Calculated properties

* As6SSe4Te4, isolated sheet: PET-OMat-S+D3(BJ) (machine-learned potential) formation energy per atom -0.02 eV/atom
* CuIn3Sn (space group Cm): GGA-PBE formation energy per atom 0.08 eV/atom
* SnTe2O6 (space group Pa-3): SevenNet-l3i5 (machine-learned potential) formation energy per atom -1.21 eV/atom
* PbS2Se2W (space group P2/m): PET-OMat-S (machine-learned potential) (remark: doubtful: it includes the strain energy of another functional's geometry) formation energy per atom -0.25 eV/atom